DFT results

Task: estimate the GGA-PBEsol result for P at the Σ3 (112)[1-10] symmetric tilt grain boundary in fcc Cu (1.6 solute atoms per nm²) (remark: the same calculation in r2SCAN missed its lab check).
Answer: strongest-binding-site segregation energy, relative to the most stable site in bulk Cu (negative if bound) -0.33 eV